| crystal | case | theory | remark | local s spin magnetization inside the PAW sphere [electrons] | l = 1 projected spin population in the atom's PAW augmentation sphere [electrons] | d component of the site-projected spin magnetisation (PAW sphere) [electrons] |
|---|---|---|---|---|---|---|
| low-density a-InGaZnO₄ (ρ = 4.75 g/cm³) | In atom (neighbours O at 2.05, 2.06, 2.12, 2.19 and 2.32 Å; nearest metal Ga at 3.19 Å; 4.32 Å from the defect) at an O vacancy (charge +1; the missing O was bonded to 1 In and 2 Ga; nearest metals In at 1.8 Å, Ga at 1.8 Å, Ga at 2.8 Å, Ga at 3.2 Å and Zn at 3.6 Å) | r2SCAN | a learned potential made the glass; this form is never the stable one in HSE06 | 0.004 | 0.002 | 0.001 |